Calculated properties

According to r2SCAN+rVV10, the reaction Ru(C6H6)(chd) → C12H13Ru* + H* (by C-H scission; Ru(C6H6)(chd) = (benzene)(1,3-cyclohexadiene)ruthenium) at a full inhibitor layer of butanethiol (bound by BuSH → C4H9S* + ½ H2; 5.7 per nm²), less one molecule per cell, on bare Ru(0001) slab (in-plane cell area 1.57 nm²) (remark: an unconfirmed saddle) has a C–H distance of the forming or breaking bond in the activated complex of 1.42 Å, a H–Ru distance of the forming or breaking bond in the activated complex of 1.64 Å and a C–Ru distance of the forming or breaking bond in the activated complex of 2.15 Å.
According to r2SCAN+rVV10, the reaction Mo(C6H6)2 → C12H11Mo* + H* (by C-H scission) at a full inhibitor layer of (dimethylamino)trimethylsilane (bound by SiMe3(NMe2) → SiC5H14N* + ½ H2; 2.0 per nm²) on bare W(110) (1.48 nm² cell) (remark: the inhibitors move aside, over an unknown barrier) has a C–H distance of the forming or breaking bond in the activated complex of 1.44 Å, a H–W distance of the forming or breaking bond in the activated complex of 1.88 Å and a C–W distance of the forming or breaking bond in the activated complex of 2.32 Å.
According to r2SCAN+rVV10, the reaction RuCp2 → C10H9Ru* + H* (by C-H scission; RuCp2 = bis(cyclopentadienyl)ruthenium) at a full inhibitor layer of ethanol (bound by EtOH → C2H5O* + ½ H2; 4.7 per nm²), less one molecule per cell, on bare Cu(111) slab (in-plane cell area 1.48 nm²) (remark: an unconfirmed saddle; the inhibitors move aside, over an unknown barrier) has a C–H distance of the forming or breaking bond in the activated complex of 1.73 Å, a H–Cu distance of the forming or breaking bond in the activated complex of 1.54 Å and a C–Cu distance of the forming or breaking bond in the activated complex of 2.57 Å.
At the r2SCAN+rVV10 level, the reaction Hf(NMe2)4 → C8H23HfN4* + H* (by C-H scission; Hf(NMe2)4 = tetrakis(dimethylamido)hafnium) at a full inhibitor layer of pyridine (bound by pyridine → C5H4N* + ½ H2; 4.6 per nm²), less one molecule per cell, on bare Mo(110) slab (in-plane cell area 1.54 nm²) shows a C–H distance of the forming or breaking bond in the activated complex of 1.58 Å, a H–Mo distance of the forming or breaking bond in the activated complex of 1.97 Å and a C–Mo distance of the forming or breaking bond in the activated complex of 3.30 Å.